DFT results

Formula & System & Method & Remark & Relative energy (polar Pca2_1 phase = 0) [meV per formula unit] \\
\hline
tetragonal (P42/nmc) HfO2 with Eu on 12.5% of the cation sites and compensating vacancies on 3.12% of the O sites & stress-free, one quasi-random Hf28Eu4O62 cell & r2SCAN meta-GGA & the same calculation in r2SCAN+rVV10 missed its lab check; the tetragonal cell is distorted, and is tetragonal only on average & -12.9 \\